Calculated properties

Calculations on the (112) surface of Ni3Pt [I4/mmm] (ending in Ni3Pt over Ni3Pt) with DFT (r2SCAN) yield a mean tensile surface stress (τ11 + τ22)/2 of 2.3 N/m.